| formula | space group | case | theory | a-axis lattice thermal conductivity of a single 100 nm grain [W m⁻¹ K⁻¹] | lattice thermal conductivity along the b axis within a single 100 nm grain [W m⁻¹ K⁻¹] | c-axis κph within one 100 nm crystallite [W m⁻¹ K⁻¹] |
|---|---|---|---|---|---|---|
| orthorhombic InZnON | Pca2_1, orthorhombic | at 300 K | DFT-r2SCAN | 11 | 10 | 14 |
| Nd2AlO3N | I4mm | at 300 K | DFT-r2SCAN | 6.2 | 6.2 | 4.8 |